First-principles data

Compound; Symmetry; System; Functional; Remark; CBM effective mass [m_e]
MnGe4S5; I4; -; HISS; not the ground state; 0.36
C18H12N4; P-1; ε_biax = -1.5% in the (001) plane; vdW-DF2; doubtful; 1.69
Cu3AgCd2Si2Se4Te4; C2; -; TASK; -; 0.15
CsAuS2O8; P-1; -; LDA; doubtful; 4.46